Compound	Space group	System	Method	Fractional four-phonon contribution to the inverse lifetime of heat-carrying phonons at room temperature from Boltzmann transport theory at the r2SCAN level [%]	Λ at κ<sub>cum</sub>/κ<sub>L</sub> = 0.5 (r2SCAN phonon BTE, 300 K) [nm]
B2 ScAl	Pm-3m	temperature: 300	r2SCAN	4.2	12.0